- isolated Ru adatom on Ir(111) covered with 0.25 ML of C: r2SCAN+rVV10 (remark: the added element's arrangement is assumed) distance to the nearest C atom (at its lowest site) 1.88 Å, height above the clean surface's outermost atom (at its lowest site) 1.08 Å, Bader charge (at its lowest site) 0.57 e, magnitude of its Hirshfeld spin moment (at its lowest site) 0.00 μB
- a single V adatom on bare TaC(100): r2SCAN+rVV10 distance to the nearest C atom (at its lowest site) 1.93 Å, height above the clean surface's outermost atom (at its lowest site) 1.86 Å, Bader charge (at its lowest site) 0.46 e, magnitude of its Hirshfeld spin moment (at its lowest site) 2.84 μB